Within optB88-vdW//rev-vdW-DF2, the reaction Ru(dmpd)2* → Ru(dmpd)* + dmpd* on Ru(0001) (dmpd: 2,4-dimethylpentadienyl) (remark: the same calculation in rev-vdW-DF2 missed its lab check; the saddle is mainly another motion than the bond's breaking; further bonds break past the saddle) is found to have a forward barrier Ea,fwd, referenced to the adsorbed reactant of 0.97 eV and a saddle-point energy with respect to the gaseous reactant of -0.14 eV.
the surface reaction cyclo[CH2CH2CH2CH2CH2](ads) → cyclo[CH2CH2CH2CH2CH](ads) + H(ads) on Rh(111) was studied in optB88-vdW//rev-vdW-DF2 (remark: the same calculation in rev-vdW-DF2 missed its lab check), where its forward barrier Ea,fwd, referenced to the adsorbed reactant equals 0.70 eV and its saddle-point energy with respect to the gaseous reactant equals -0.02 eV.
Within RPBE//rev-vdW-DF2, the reaction CH3CH2CH3* → CH3CH2CH2* + H* on Ni-terminated δ-Ni2Si(100) (axes b < a < c) (remark: the reactant is unbound in this method, so this means little) is found to have a forward barrier Ea,fwd, referenced to the adsorbed reactant of 0.92 eV.
the reaction CH3CH2C* → CH3CHC* + H* on Mo(321) was studied in RPBE//rev-vdW-DF2, where its forward barrier Ea,fwd, referenced to the adsorbed reactant equals 0.27 eV.
Within optB88-vdW//rev-vdW-DF2, the surface reaction C2H2(ads) → CHC(ads) + H(ads) on the Mo/N-terminated (001) plane of β-Mo2N (remark: the same calculation in rev-vdW-DF2 missed its lab check) is found to have a forward barrier Ea,fwd, referenced to the adsorbed reactant of 0.40 eV and a saddle-point energy with respect to the gaseous reactant of -2.26 eV.
the reaction SiH2SiH2* → 2 SiH2* on Mo/Si-terminated tetragonal MoSi2(110) was studied in RPBE//rev-vdW-DF2, where its forward barrier Ea,fwd, referenced to the adsorbed reactant equals 0.51 eV.
surface decomposition of CH2NH2* to CH2NH* + H* on the Si termination of TiSi2(111) in the C54 phase was studied in RPBE//rev-vdW-DF2, where its forward barrier Ea,fwd, referenced to the adsorbed reactant equals 1.09 eV.
Within RPBE//rev-vdW-DF2, CH2CHC(ads) → CHCHC(ads) + H(ads) on HfSi(210) (Si termination, b < c < a setting) is found to have a forward barrier Ea,fwd, referenced to the adsorbed reactant of 1.20 eV.
Within RPBE//rev-vdW-DF2, the reaction Al(N(CH3)2)3Cl* → Al(N(CH3)2)3* + Cl* on Al/Co-terminated CoAl(110) is found to have a forward barrier Ea,fwd, referenced to the adsorbed reactant of 0.22 eV.
the reaction star-C4* → CCC* + C* on Ni/Si-terminated NiSi(111) (star-C4: three bare carbon atoms around a fourth) was studied in RPBE//rev-vdW-DF2 (remark: the surface itself rearranges), where its forward barrier Ea,fwd, referenced to the adsorbed reactant equals 1.41 eV.
Within RPBE//rev-vdW-DF2, PH2(ads) → PH(ads) + H(ads) on Al-terminated θ-phase CuAl2(001) is found to have a forward barrier Ea,fwd, referenced to the adsorbed reactant of 0.54 eV.
the reaction Ir(cyclo[CCHCHCHCH])(cod)* → Ir(cod)* + cyclo[CCHCHCHCH]* on Ir(111) (cod: 1,5-cyclooctadiene) was studied in rev-vdW-DF2 (remark: this method missed its lab check; the saddle has no imaginary mode on a rigid slab), where its forward barrier Ea,fwd, referenced to the adsorbed reactant equals 0.65 eV.